crystal	symmetry	method	remark	E_f [eV/atom]
La6AlSb	P4/mmm	PBE	-	-0.4
tetragonal PbTiBa2O6	P4/mmm	LAK	doubtful: it includes the strain energy of another functional's geometry	-2.7
orthorhombic MnNbP	Pnma	LAK	doubtful: it includes the strain energy of another functional's geometry	-0.7
tetragonal Ti2PtRh	P4/mmm	PBE	doubtful: it includes the strain energy of another functional's geometry	-0.7
orthorhombic ordered Sn0.5Si0.5O2	C222_1	PBE	-	-2.0
orthorhombic GaNi3Y2Gd	Cmcm	PBE+U	-	-0.5
orthorhombic HfNbO4	Cmmm	MACE-MPA-0 (machine-learned potential)	-	-3.1
cubic ordered InP0.5As0.5	F-43m	revPBE	doubtful: it includes the strain energy of another functional's geometry	-0.2
orthorhombic PbHfSr2O6	Amm2	MACE-MPA-0 (machine-learned potential)	-	-2.6
monoclinic Ge4InBi3Te10	Pm	PBEsol	doubtful	-0.1
orthorhombic SnHfSrCaO6	Pmmm	r²SCAN	-	-3.0
rhombohedral ordered Ta0.6Nb0.4C	R-3m	PET-OMat-S (machine-learned potential)	-	-0.6